First-principles data

formula	symmetry	case	method	remark	result
bixbyite In2O3	Ia-3	interstitial H next to interstitial O, charge 0, spin 1/2, about C1 symmetry, nucleus: In with 6 O at 2.17 to 2.24 Å, 2.64 Å from the atom with the most spin	r2SCAN on HSE06 geometries	this charge is never the stable one	quadrupolar coupling constant CQ of ¹¹⁵In 155 MHz; atomic spin population (Voronoi partitioning) -0.004 electrons
ZnGaInO₄	P2/m	N(O), Ga and Zn ordered in rows, charge +1, spin 1, on the O site with 2 Ga and 2 Zn at a mean 1.99 Å, about Cs symmetry, nucleus: In with 6 O at 2.15 to 2.25 Å, 3.12 Å from the atom with the most spin	HSE06 hybrid DFT	this charge is never the stable one	quadrupolar coupling constant CQ of ¹¹⁵In 194 MHz; EFG asymmetry parameter η 0.47; atomic spin population (Voronoi partitioning) -0.003 electrons; local s-channel spin population (PAW-sphere projection) -0.002 electrons; p-orbital spin population in the atom's PAW sphere -0.003 electrons